| crystal | system | theory | remark | shortest In-In bond length in the cluster [Å] | nearest-neighbour distance to surface Ru [Å] | net Bader charge of the cluster [e] | net Hirshfeld spin moment of the cluster [μ_B] | cluster–substrate binding energy excluding the relaxation of the detached cluster (positive = bound) [eV] |
|---|---|---|---|---|---|---|---|---|
| cluster of 2 In atoms on Ru(0001) precovered with 0.25 ML of O at hcp sites in a (2×2) pattern | lowest flat-lying form | r2SCAN+rVV10 | the slab's magnetism may be an artefact | 3.14 | 2.73 | 0.88 | 0.0 | 5.04 |